Computed values

With r2SCAN, we obtain for an extra Ba atom in organosilicate glass (SiCOH) with two methyl groups to three Si (charge 0, mean over cells' lowest sites) (remark: this method missed its lab check; the glass is a bond-switching model) a shortest interatomic distance from Ba of 2.42 Å.